DFT results

## ordered Sb$_2$Se$_{1.5}$Te$_{1.5}$ (space group Pmn2$_1$), freestanding sheet, 2-layer
PBE+D3(BJ) results
conduction band minimum below the vacuum level: 4.1 eV